| crystal | symmetry | system | theory | remark | result |
|---|---|---|---|---|---|
| 4H-SiC | P63mc | F on C's site next to a vacancy of C, on the hexagonal site of C and the quasi-cubic site of C, net spin 0 μB at charge +1 and 1 μB at charge 0, in a metastable form at charge 0 | HISS | it has rearranged away from the named sites; such values missed their lab check | classical (Franck-Condon) emission energy for radiative electron capture at charge +1 0.48 eV; E_abs for electron photoemission to the conduction band from q = 0 (vertical) 1.54 eV; photon energy of vertical emission on hole capture at charge 0, if radiative 2.14 eV; E_opt (vertical), hole photoionization to the valence band from charge +1 3.20 eV |
| hexagonal La2O3 | - | nitrogen replacing oxygen, μ_tot(q = +3) = 2 μB, μ_tot(q = +2) = 1 μB | HISS | one charge is never the lowest (negative U); such values missed their lab check | classical (Franck-Condon) emission energy for radiative electron capture at charge +3 2.43 eV; E_abs for electron photoemission to the conduction band from q = +2 (vertical) 5.26 eV |
| InGaZnO4 | P2/m | complex of nitrogen replacing oxygen and hydrogen in an interstitial position, cation-ordered model, O sublattice site surrounded by 2 Ga + 2 Zn at 2.03 Å on average, spin moment 1 μB at charge +1 and 0 μB at charge 0, higher-energy local minimum at charge 0 | DFT-r2SCAN | one charge is never the lowest (negative U); the pair isn't bound at some charges; such energies were too low in their lab check | classical (Franck-Condon) emission energy for radiative electron capture at charge +1 0.16 eV; E_opt (vertical), hole photoionization to the valence band from charge +1 1.63 eV |
| AlN | - | lithium replacing aluminum, μ_tot(q = 0) = 2 μB, μ_tot(q = -1) = 1 μB | DD-r2SCAN | such values missed their lab check | classical (Franck-Condon) emission energy for radiative electron capture at charge 0 4.13 eV; E_abs for electron photoemission to the conduction band from q = -1 (vertical) 5.84 eV; photon energy of vertical emission on hole capture at charge -1, if radiative 0.81 eV; E_opt (vertical), hole photoionization to the valence band from charge 0 2.52 eV |
| alpha-quartz SiO2 | P3221 | complex of aluminum replacing silicon and hydrogen in an interstitial position, μ_tot(q = -1) = 1 μB, μ_tot(q = -2) = 0 μB | DD-r2SCAN | one charge is never the lowest (negative U); the pair isn't bound at some charges; such values missed their lab check | classical (Franck-Condon) emission energy for radiative electron capture at charge -1 0.16 eV; E_abs for electron photoemission to the conduction band from q = -2 (vertical) 5.63 eV; photon energy of vertical emission on hole capture at charge -2, if radiative 4.95 eV; E_opt (vertical), hole photoionization to the valence band from charge -1 10.42 eV |
| m-ZrO2 | - | cadmium replacing zirconium, μ_tot(q = +1) = 1 μB, μ_tot(q = 0) = 0 μB | DFT-HSE06 | the same atoms are lower as another defect; such energies were too low in their lab check | classical (Franck-Condon) emission energy for radiative electron capture at charge +1 3.33 eV |
| HfO2 | Pca21 | Mg on Hf's site, net spin 1 μB at charge +1 and 0 μB at charge 0, in a metastable form at charge 0 | HISS | the same atoms are lower as another defect; such values missed their lab check | classical (Franck-Condon) emission energy for radiative electron capture at charge +1 3.92 eV; E_opt (vertical), hole photoionization to the valence band from charge +1 3.05 eV |
| GaAs | - | complex of carbon replacing arsenic and the arsenic vacancy, μ_tot(q = +1) = 1 μB, μ_tot(q = 0) = 0 μB | HISS | one charge is never the lowest (negative U); such values missed their lab check | classical (Franck-Condon) emission energy for radiative electron capture at charge +1 0.68 eV; E_opt (vertical), hole photoionization to the valence band from charge +1 1.04 eV |
| ZnO | - | antimony replacing zinc, μ_tot(q = +2) = 1 μB, μ_tot(q = +1) = 0 μB | DFT-r2SCAN | one charge is never the lowest (negative U); such energies were too low in their lab check | classical (Franck-Condon) emission energy for radiative electron capture at charge +2 0.19 eV; E_opt (vertical), hole photoionization to the valence band from charge +2 1.07 eV |
| MgO | Fm-3m | vanadium (V, which isn't a vacancy) on Mg's site, net spin 0 μB at charge +3 and 1 μB at charge +2 | DFT-HSE06 | such energies were too low in their lab check | classical (Franck-Condon) emission energy for radiative electron capture at charge +3 4.96 eV; E_opt (vertical), hole photoionization to the valence band from charge +3 1.58 eV |
| ordered Hf0.5Zr0.5O2 | Pc | germanium replacing hafnium, μ_tot(q = 0) = 0 μB, μ_tot(q = -1) = 1 μB | DFT-r2SCAN | one charge is never the lowest (negative U); the host also self-traps holes; such energies were too low in their lab check | photon energy of vertical emission on hole capture at charge -1, if radiative 1.70 eV |
| Si | - | complex of boron at a substitutional site and iron in an interstitial position, μ_tot(q = +1) = 4 μB, μ_tot(q = 0) = 3 μB | HISS | such values missed their lab check | classical (Franck-Condon) emission energy for radiative electron capture at charge +1 1.10 eV; E_abs for electron photoemission to the conduction band from q = 0 (vertical) 1.31 eV; photon energy of vertical emission on hole capture at charge 0, if radiative 0.11 eV; E_opt (vertical), hole photoionization to the valence band from charge +1 0.32 eV |
| β-Si3N4 | P63/m | complex of phosphorus replacing silicon and oxygen in an interstitial position, total magnetic moment 0 μB for q = +1 and 1 μB for q = 0, metastable configuration at q = +1 | DFT-HSE06 | it has rearranged away from the named sites; the pair isn't bound at some charges; such energies were too low in their lab check | classical (Franck-Condon) emission energy for radiative electron capture at charge +1 1.30 eV; E_opt (vertical), hole photoionization to the valence band from charge +1 4.46 eV |
| wurtzite GaN | P63mc | Ge on Ga's site next to a vacancy of Ga, net spin 1 μB at charge -1 and 0 μB at charge -2 | DFT-HSE06 | such energies were too low in their lab check | classical (Franck-Condon) emission energy for radiative electron capture at charge -1 0.66 eV; E_abs for electron photoemission to the conduction band from q = -2 (vertical) 1.88 eV; photon energy of vertical emission on hole capture at charge -2, if radiative 1.33 eV; E_opt (vertical), hole photoionization to the valence band from charge -1 2.55 eV |
| GaP | - | titanium replacing gallium, μ_tot(q = 0) = 1 μB, μ_tot(q = -1) = 2 μB | HISS | such values missed their lab check | classical (Franck-Condon) emission energy for radiative electron capture at charge 0 0.78 eV; E_abs for electron photoemission to the conduction band from q = -1 (vertical) 1.02 eV; photon energy of vertical emission on hole capture at charge -1, if radiative 1.52 eV; E_opt (vertical), hole photoionization to the valence band from charge 0 1.76 eV |
| θ-Al2O3 | C2/m | oxygen vacancy, on O bonded to 3 Al at 1.83 Å on average, magnetization 1 μB per cell at charge +1 and 0 μB per cell at charge 0, not the lowest-energy form at charge 0 | DFT-r2SCAN | one charge is never the lowest (negative U); such energies were too low in their lab check | classical (Franck-Condon) emission energy for radiative electron capture at charge +1 1.52 eV; E_abs for electron photoemission to the conduction band from q = 0 (vertical) 4.60 eV; photon energy of vertical emission on hole capture at charge 0, if radiative 0.97 eV; E_opt (vertical), hole photoionization to the valence band from charge +1 4.05 eV |